crystal; symmetry; case; method; result
tetragonal BaCoAuP; P4/nmm; -; PBEsol+DMFT; "largest persistent d-electron local moment in the paramagnet 0.285 μB; largest instantaneous d-shell magnetic moment 1.398 μB; quasi-particle mass in units of the bare band mass 1.315"
tetragonal BaVO2H; P4/mmm; neutral native O interstitial (O(i)), 30-atom cell, from the pure elements; r2SCAN; energy of formation -2.9 eV
BeHg5Te6; Cm; -; r2SCAN; "cell parameter a 7.835 angstrom; lattice constant b 13.61 angstrom; length of lattice vector c 7.848 angstrom"
(010)-oriented orthorhombic B5P2AsSb2 surface; Imm2; 5.1 Å film; PBEsol; WF 5.3 eV